Computed values

With RPBE ΔSCF on r2SCAN+rVV10 geometries, we obtain for a surface Ru atom (bonded to 9 Ru, and to Cl of the adsorbate; level with the adsorbate-free surface's top heavy atom; one of 4 alike) beside intact adsorbed NbCl5 on clean (0001) surface of ruthenium (0.99 nm⁻² coverage) (remark: its lab check passed, but had no case like this) a Ru 3d5/2 core-level binding energy relative to EF (calibrated against one experimental peak) of 279.67 eV and a XPS chemical shift of Ru 3d5/2 from the substrate component of -0.33 eV.